First-principles data

## ordered In₀.₂₅Ga₀.₅Al₀.₂₅As₀.₂₅Sb₀.₇₅ [Cm]
GGA-PBEsol results
shear modulus (Hill average): 29.61 GPa
Young's modulus (Hill average): 74.95 GPa
highest zone-centre vibration of the computed cell: 332.2 cm⁻¹
energy of mixing from Ga3AlAsSb3 and In3AlAsSb3 in the Cm structure: -10.05 meV/atom
Poisson's ratio (Hill average): 0.266
Vickers hardness (empirical estimate): 4.471 GPa

## titanium orthosilicate [I4̄], +3% biaxial strain in (001), no Poisson relaxation
rigid-ion Morse (force field) results
energy relative to the unstrained cell: 24.29 meV/atom
mean in-plane stress, positive in tension: 6.103 GPa

## Eu₂O₂Se [P3̄m1], uniaxial [112̄0] strain of -3%, laterally clamped
SCAN+rVV10 results
density of states within about 0.2 eV of the Fermi level: 0.853 states/eV per atom
spin polarisation near the Fermi level: 95.90 %
largest spin moment on one atom: 6.117 μB

## ZnZr₆Sn [P6̄m2]
PET-OMAD-S (machine-learned potential) results
elastic constant C44: 42.60 GPa
Poisson's ratio (Hill average): 0.334
longitudinal speed of sound in a polycrystal: 4.521 km/s
transverse speed of sound in a polycrystal: 2.258 km/s
elastic Debye temperature: 274.5 K

## Na4BaAs2 [R-3m]
evGW@r2SCAN results
calculated smallest direct gap: 1.621 eV

## Cs₂SbF₅ [Cmcm]
GGA-PBEsol results
highest zone-centre vibration of the computed cell: 514.3 cm⁻¹

## ordered SiTe₁.₅S₀.₅ [Cm]
r2SCAN+D3(BJ) results
hole mass (harmonic mean over directions): 1.358 m_e
highest zone-centre vibration of the computed cell: 521.9 cm⁻¹

## MgHg5Se4Te2 [P3m1]
r2SCAN meta-GGA results
lattice constant a: 4.442 Å
lattice constant c: 21.79 Å
density: 7.126 g/cm³
mean distance to the nearest neighbour: 2.696 Å

## CdZn₅SSe₅ [Pm]
MACE-MPA-0+D3(BJ) (machine-learned potential) results
volume: 23.1 Å³ per atom

## Ni₆GeAs [P4/mmm]
PET-OMat-S (machine-learned potential) results
shear modulus (Hill average): 77.77 GPa
Young's modulus (Hill average): 204.2 GPa
elastic constant C11: 267.7 GPa
elastic constant C12: 140.8 GPa
elastic constant C13: 138.6 GPa
elastic constant C33: 267.7 GPa

## CsKNaP [P3̄m1]
MACE-MPA-0 (machine-learned potential) results
bulk modulus: 14 GPa

## ZnIn₂SiO₆ [R3̄]
DD-RSH-CAM results
calculated smallest direct gap: 4.797 eV

## ordered Si₀.₅Ge₀.₅O₂ [Cc], +1.6% biaxial strain in (001), no Poisson relaxation
r2SCAN0 results
calculated smallest direct gap: 7.783 eV

## CdLaLuSiO₆ [R3], keeping the MgLaLuSiO₆ lattice
r2SCAN meta-GGA results
lowest optical phonon at the zone centre (negative if imaginary): 125.8 cm⁻¹
mean electronic relative permittivity: 4.256
long-wavelength refractive index (mean over directions): 2.063
birefringence (extraordinary less ordinary index): -0.073

## Sc₃VO₄Cl₄ [Fmm2]
r2SCAN+D3(BJ) results
lattice constant a: 6.853 Å
lattice constant b: 7.775 Å
lattice constant c: 16.10 Å
density: 3.032 g/cm³
mean distance to the nearest neighbour: 2.164 Å

## ordered MoS₀.₅SeTe₀.₅ [Pm], ε_biax = +2% in the (001) plane
HSE06+D3 results
calculated smallest direct gap: 1.746 eV
energy relative to the unstrained cell: 10.92 meV/atom
mean in-plane stress, positive in tension: 4.225 GPa

## ordered Si₀.₅Ge₀.₅ [Imm2], at a pressure of 1 GPa
HSE06 hybrid DFT results
calculated band gap: 0.55 eV
experiment: Si0.5Ge0.5 (alloy, amorphous): optical gap 1.43 eV (film, hydrogenated a-Si,Ge:H, about 50 at.% Ge, magnetron sputtered, Tauc plot)

## bronze-phase titanium dioxide, uniaxial [001] strain of +1.5%, laterally clamped
GFN1-xTB (tight binding) results
calculated smallest direct gap: 2.128 eV
experiment: unstrained TiO2 (anatase, I41/amd): smallest direct gap 3.5 eV

## BaZn₃Al [I4mm]
PET-OMat-S (machine-learned potential) results
lowest optical phonon at the zone centre (negative if imaginary): 59.32 cm⁻¹

## Ti₂WSi₆ [C222]
SCAN+rVV10 results
density of states within about 0.2 eV of the Fermi level: 0.258 states/eV per atom

## Cs₂Al₂P₂S [C2/m]
PET-OMat-S (machine-learned potential) results
volume: 28.6 Å³ per atom

## V₆CuPd [Pm3̄]
GGA-PBEsol results
bulk modulus: 208 GPa

## GaAl₃N₃P [Cm], ε_biax = -3% in the (010) plane
PET-MAD-S 1.6 (machine-learned potential) results
lowest optical phonon at the zone centre (negative if imaginary): 159.4 cm⁻¹

## calcium cyanamide [P6₃/mmc]
HSE06 hybrid DFT results
calculated smallest direct gap: 4.807 eV